Calculated properties

DFT-r2SCAN predicts that the (021) facet of HfTi2O in Cmmm, #65 (outermost layer Ti, subsurface HfO) has a mean in-plane tensile surface stress of 1.9 N/m. r2SCAN with HSE06 band edges predicts that an iodine-on-oxygen antisite (I_{O}) in DyBi2O4I in P4/mmm, #123 (remark: 4f levels left out) has a (+1/0) CTL above the VBM of 2.17 eV and a (+1/0) CTL below the CBM of 0.00 eV. r2SCAN with HSE06 band edges predicts that a lithium-site vacancy (V_{Li}) in Li4InAsO6 in C2, #5 (crystallographic site 2a located at 0, 0.29, 0) (remark: further charges may be stable) has a (0/-1) CTL above the VBM of 1.32 eV and a (0/-1) CTL below the CBM of 3.58 eV. DFT-r2SCAN predicts that a neutral tantalum-site vacancy (V_{Ta}) in C40 tantalum digermanide (μ_Ta at the Ta-rich limit) has an unrelaxed E_form of 2.61 eV and a change in total magnetization of 0.0 μB.